Task: estimate the revPBE+D3(BJ) result for S at the Sb position in Ga₃As₂Sb in P3m1, no. 156 (1 in every 4 substituted) (remark: doubtful: it includes the strain energy of another functional's geometry).
Answer: substitutional energy -0.72 eV

Task: estimate the DFT-LDA result for a neutral vacancy on the Li sublattice (next to 8 Li) in lithium antimonide Li₃Sb in Fm-3m, no. 225 (32-site supercell, μ_Sb at the Sb-rich limit) (remark: doubtful).
Answer: formation energy 0.16 eV

Q: What does SevenNet-0 (machine-learned potential) give for the (100) surface plane of zirconium titanium oxide ZrTiO₄ in C2/m, no. 12 (15.2-Å-thick slab)?
A: The surface energy is 1.04 J/m2.

Q: What does DFT-LDA give for wolframite-type ScTaO4 in P2/c?
A: The computed max. energy gap near EF is 3.981 eV and the computed HOMO-LUMO gap is 3.981 eV.